{"compound": "orthorhombic Al₃CoZr", "space_group": "No. 62", "method": "DFT-r2SCAN", "principal EFG component Vzz at the Zr site [×10²¹ V/m²]": 5.12, "asymmetry parameter of the electric field gradient at Zr": 0.24, "absolute value of the nuclear quadrupole coupling constant of zirconium [MHz]": 21.8, "highest-frequency Zr NQR line [MHz]": 6.47, "principal EFG component Vzz at the Co site [×10²¹ V/m²]": 2.50, "asymmetry parameter of the electric field gradient at Co": 0.03}
{"compound": "In2F3", "space_group": "P-1", "method": "DFT-r2SCAN", "number of 5s electrons per indium atom in filled states": 1.1, "In 5s-band center vs. VBM (occupied states) [eV]": -4.02, "number of 5p electrons per indium atom in filled states": 0.9, "In 5p-band center vs. VBM (occupied states) [eV]": -4.07, "number of 2p electrons per fluorine atom in filled states": 5.5, "F 2p-band center vs. VBM (occupied states) [eV]": -5.39}
{"compound": "monoclinic Pt₄La₂B", "space_group": "No. 11", "method": "DFT-r2SCAN", "calculated band gap in the presence of spin-orbit coupling [eV]": 0.00}
{"compound": "MnNBr3", "space_group": "C2/m", "method": "r2SCAN+U+rVV10", "in-plane conduction-band effective mass [m₀]": 3.5, "electron DOS mass mde [m₀]": 16, "Nc at 300 K [cm⁻³]": 1.6e+21, "energy offset of the next same-spin conduction band [eV]": 2.59, "hole effective mass mh* [m₀]": 4.5, "in-plane hole mass [m₀]": 3.0}
{"compound": "orthorhombic BeNaB₃O₆", "space_group": "No. 33", "method": "DFT-r2SCAN", "average Na Bader charge [e]": 0.91, "average Be Bader charge [e]": 1.76, "average B Bader charge [e]": 2.42, "average O Bader charge [e]": -1.66}
{"compound": "tetragonal PtU₂C₂", "space_group": "No. 139", "method": "DFT-r2SCAN", "mean atoms-in-molecules (AIM) basin volume for U [Å³]": 17.6, "mean atoms-in-molecules (AIM) basin volume for Pt [Å³]": 21.0, "mean atoms-in-molecules (AIM) basin volume for C [Å³]": 11.6}
{"compound": "tetragonal Ni₂Fe₄GeSi", "space_group": "No. 115", "method": "DFT-r2SCAN", "imaginary part of the interband dielectric function at 3 eV": 13, "imaginary part of the interband dielectric function at 5 eV": 8.5}
{"compound": "tetragonal PtIr₃Sr₂Ge₄", "space_group": "No. 115", "method": "DFT-r2SCAN", "width of the energy range where the principal components of Re ε differ in sign [eV]": 0.00, "avg. Im ε_inter for λ from 800 to 2500 nm": 45}
{"compound": "CsPa2S5", "space_group": "Immm", "method": "r2SCAN+rVV10", "atomic volume [Å3/atom]": 25.9}
{"compound": "tetragonal SnAu₂Tb₂", "space_group": "No. 127", "method": "DFT-r2SCAN", "abs. cross section per particle volume (small sphere in water, 400–700 nm) [μm²/μm³]": 17, "abs. cross section per particle volume (small sphere in water, 700–1350 nm) [μm²/μm³]": 4.1}
{"compound": "trigonal GaSiSe₃", "space_group": "No. 162", "method": "r2SCAN+rVV10", "principal EFG component Vzz at the Se site [×10²¹ V/m²]": 18.4, "asymmetry parameter of the electric field gradient at Se": 0.25}
{"compound": "tetragonal CdBaSb₂", "space_group": "No. 139", "method": "r2SCAN+rVV10", "Fermi-level DOS projected onto Ba 5d orbitals (per eV per Ba atom)": 0.18, "Fermi-level DOS projected onto Cd 4d orbitals (per eV per Cd atom)": 0.001, "Fermi-level DOS projected onto Sb 5s orbitals (per eV per Sb atom)": 0.008, "Fermi-level DOS projected onto Sb 5p orbitals (per eV per Sb atom)": 0.20}